formula	symmetry	method	result
Sc2Ni4PbSn	P4/mmm, No. 123	r2SCAN	density 8.81 g/cm³; energy above competing phases 42 meV/atom; cohesive energy 4.51 eV/atom; states at Fermi level 0.56 per eV per atom
Li3PS4	Cm, No. 8	DD-RSH-CAM	computed excess of the least direct gap over the band gap by DD-RSH-CAM 0.17 eV